{"formula": "monoclinic hafnium(IV) oxide", "sg": "P2₁/c", "case": "Sr on the Hf site next to Zr on the Hf site, charge -1, spin 1/2, about C1 symmetry, nucleus: Hf with 7 O at 2.03 to 2.28 Å, 3.89 Å from the atom with the most spin", "xc": "HSE06", "remark": "the isotropic part lacks core polarization", "A_iso(¹⁷⁷Hf) [MHz]": 7.66, "dipolar ¹⁷⁷Hf hyperfine coupling constant T (A∥ = a_iso + 2T) [MHz]": 3.33}